DFT results

| Formula | Space group | Method | Remark | Formation energy from the elements [eV atom⁻¹] |
|---|---|---|---|---|
| TaSn₂S₄Se₂ | Cm | rVV10 | - | -0.59 |
| Sc₆Bi₃TeS₂ | C2/m | PET-MAD-S 1.6 (machine-learned potential) | - | -1.30 |
| CsRbBr₂F₂ | I4mm | r2SCAN+SOC | doubtful: it includes the strain energy of another functional's geometry | -2.01 |
| CaCu₂Al intermetallic | R3̄m | vdW-DF-C09 | doubtful: it includes the strain energy of another functional's geometry | -0.21 |
| AgCu9 | Cmmm | r2SCAN+SOC | doubtful: it includes the strain energy of another functional's geometry | 0.04 |
| Na₄MgSiGeSe₆ | P1 | r²SCAN | - | -1.10 |
| Sn₂TiTe₃Se₃ | P1 | MACE-MPA-0 (machine-learned potential) | doubtful: it includes the strain energy of another functional's geometry | -0.44 |
| Rb₂Cu₂Mn₂TeS₃ | C2 | GGA-PBEsol | not the ground state | -0.62 |
| ordered PtSe₀.₇₅S₀.₂₅ | P1̄ | WC | doubtful: it includes the strain energy of another functional's geometry | -0.18 |
| Tl₂TeCl₄I₂ | I4/m | r²SCAN | - | -0.84 |
| MnAu₃ intermetallic | I4/mmm | r²SCAN | - | -0.23 |
| Ga₄Si₂SeS | I4̄ | r²SCAN | - | -0.32 |
| PdCoNiAuIn6 | Pm | vdW-DF-cx | doubtful: it includes the strain energy of another functional's geometry | -0.13 |
| La₂Zr₃Zn₂ intermetallic | R3m | r²SCAN | - | -0.10 |
| Co₅IrCu₂Al₆ intermetallic | Pm | HSE06 | doubtful: it includes the strain energy of another functional's geometry | -0.17 |
| ordered K₀.₅Na₀.₅C | Pnma | r2SCAN+D3(BJ)-ATM | - | 0.04 |